Task: estimate the r2SCAN ΔSCF on HSE06 geometries result for an O atom (bonded to 1 Si at 1.71 Å and 2 Hf at 2.08 to 2.12 Å; 2.0 Å from the defect's centre; 0.1 Å into the monoclinic HfO2 from the interface) at an O vacancy (charge -1; spin moment 1 μB; 0.2 Å into the monoclinic HfO2 from the interface) in a stack of m-HfO2(001) on a-SiO2 (remark: atoms' shifts narrowly missed their lab check; one small model of the interface; the mean of any spin-split line).
Answer: O 1s binding energy shift with respect to the average peak position within the monoclinic HfO2 without the defect -0.15 eV

Task: estimate the HSE06 ΔSCF on r2SCAN+rVV10 geometries result for an O atom (in CH2O2; bonded to C, and to Si of the surface) of reacted HCOOH (turned into C2H5O2 (with CH3 from the slab, on Si)) on amorphous SiO2 surface with Si-CH3 species at an areal density of 4.1 nm⁻² (coverage 0.69 per nm²) (remark: not checked against measurements; one small patch, and a learned potential made the glass; other products may be lower).
Answer: O 1s core-level shift with respect to C-bound O in gaseous HCOOH -1.48 eV

Task: estimate the r2SCAN ΔSCF result for an O atom (of a hydroxyl; neighbours Zn at 2.11 Å (which has 4 O), In at 2.28 Å (5 O), In at 2.46 Å (5 O); H at 0.985 Å; 0.99 Å from the defect) at an O vacancy holding two H (charge +2; as one H on metal and a hydroxyl; the missing O was bonded to 1 In, 1 Ga and 2 Zn; nearest metals Zn at 1.8 Å, Zn at 2.0 Å, Ga at 2.2 Å, In at 2.9 Å and Zn at 3.3 Å) in amorphous In-Ga-Zn oxide (In:Ga:Zn = 2:1:2) (remark: a learned potential made the glass; without the cell's charged background, about 0.2 eV higher per unit of positive charge).
Answer: O 1s XPS binding energy shift vs. the mean over O atoms in the defect-free film 1.19 eV

Q: What does PBEsol ΔSCF on r2SCAN geometries give for N on O's site next to a vacancy of O in cubic Y2O3 [Ia-3] (charge -1, atom: O with 4 Y at 2.25 to 2.29 Å, 3.2 Å from the defect) (remark: such values missed their lab check)?
A: The O 1s core-level binding energy shift from the defect-free crystal is -0.33 eV.

Q: What does r2SCAN ΔSCF on HSE06+D3(BJ) geometries give for an O atom (bonded to 2 Al at 1.71 to 1.75 Å with an angle of 133°; 6.0 Å into the amorphous Al2O3 from the interface) in a stack of amorphous Al2O3/monolayer WSe2 stack (remark: atoms' shifts narrowly missed their lab check; one small model of the interface)?
A: The ΔEB(O 1s) referenced to the average line position inside the a-Al2O3 layer is -1.46 eV.

Q: What does r2SCAN ΔSCF give for a F–Li defect pair (FO–LiZn) in IGZO [P2/m, #10] (Ga and Zn ordered in rows, charge 0, on the O site with 1 Zn at 1.98 Å and 3 In at 2.15 to 2.17 Å, atom: O with 2 Ga at 1.87 Å, 1 Li at 1.97 Å and 1 Zn at 2.28 Å, 2.0 Å from the defect) (remark: such values missed their lab check)?
A: The O 1s core-level shift relative to the same site in the perfect crystal is -0.48 eV, the O 1s core-level binding energy shift relative to the average over O sites in the perfect crystal is -0.22 eV, the initial-state O 1s binding-energy shift with respect to the corresponding site in the pristine crystal is -0.58 eV and the screening contribution to the O 1s binding-energy shift with respect to the corresponding site in the pristine crystal is 0.10 eV.

Task: estimate the r2SCAN ΔSCF result for S on Ge's site next to interstitial O in diamond-cubic Ge [Fd-3m] (at the measured lattice, charge 0, atom: O with 2 Ge at 1.77 to 1.81 Å, part of the defect) (remark: such values missed their lab check; one k-point can split like atoms by about 0.3 eV).
Answer: ΔEB(O 1s) relative to O_i (q = 0) 0.30 eV, initial-state O 1s binding-energy shift with respect to the O interstitial with charge 0 0.32 eV and final-state component of the O 1s CLS (vs. O_i with q = 0) -0.02 eV

Q: What does r2SCAN ΔSCF on HSE06 geometries give for an O atom (bonded to 2 Si at 1.59 to 1.78 Å with an angle of 120°; 2.3 Å from the defect's centre; 5.8 Å into the amorphous SiO2 from the interface) at interstitial H (charge -1; 6.0 Å into the amorphous SiO2 from the interface) in a stack of SiO2/Si(111) (remark: atoms' shifts narrowly missed their lab check; one small model of the interface)?
A: The O 1s core-level shift with respect to the mean binding energy in the interior of a-SiO2 without the defect is -2.51 eV.

Task: estimate the PBEsol ΔSCF on r2SCAN geometries result for C substituting for La (CLa) in hexagonal lanthanum(III) oxide [P-3m1, #164] (charge +1, on the O site with 4 La at 2.37 to 2.45 Å, atom: O with 5 La at 2.42 to 2.87 Å, 3.5 Å from the defect) (remark: such values missed their lab check).
Answer: O 1s core-level shift relative to the same site in the perfect crystal -0.10 eV and O 1s core-level binding energy shift relative to the average over O sites in the perfect crystal -0.35 eV

Task: estimate the LAK ΔSCF on r2SCAN geometries result for an O atom (neighbours Ga at 1.95 Å (which has 4 O), Zn at 1.99 Å (4 O), Zn at 2.14 Å (4 O), Zn at 2.15 Å (3 O); 2.77 Å from the defect) at an O vacancy holding one H (charge -1; as H on metal; the missing O was bonded to 2 Ga and 2 Zn; nearest metals Ga at 1.8 Å, Zn at 2.6 Å, Zn at 2.8 Å, Zn at 3.3 Å and Zn at 3.4 Å) in non-crystalline Ga-Zn oxide of metal composition Ga:Zn = 1:2 (remark: not checked against measurements; a learned potential made the glass; metals trap two of the electrons, and in HSE06 such forms are almost never as stable as charge +1; includes a lasting rearrangement of the glass; without the cell's charged background, about 0.2 eV higher per unit of positive charge).
Answer: O 1s XPS binding energy shift vs. the mean over O atoms in the defect-free film -0.16 eV

Q: What does r2SCAN ΔSCF give for an O atom (of a hydroxyl; neighbours Zn at 2.07 Å (which has 5 O), In at 2.23 Å (6 O), In at 2.30 Å (6 O); H at 0.986 Å; 0.99 Å from the defect) at interstitial H (charge +1; as a hydroxyl; nearest metals In at 2.3 Å, Zn at 2.5 Å, In at 2.6 Å, Zn at 3.0 Å and In at 3.1 Å) in a-In–Ga–Zn–O with cation ratio In:Ga:Zn = 2:1:3 (remark: a learned potential made the glass; without the cell's charged background, about 0.2 eV higher per unit of positive charge)?
A: The O 1s XPS binding energy shift vs. the mean over O atoms in the defect-free film is 1.03 eV.

Task: estimate the HSE06 ΔSCF result for an O atom (bonded to 1 H at 0.98 Å, 1 Ga at 1.93 Å and 1 In at 2.24 Å; bonded to the added H; 6.1 Å into the amorphous In3GaZn2O8 from the interface) at Sn on In's site with added H (charge +2; 4.4 Å into the amorphous In3GaZn2O8 from the interface) in a stack of a-HfO2/a-In3GaZn2O8 stack (remark: atoms' shifts narrowly missed their lab check; one small model of the interface).
Answer: change in the same atom's O 1s binding energy on introducing the defect 2.67 eV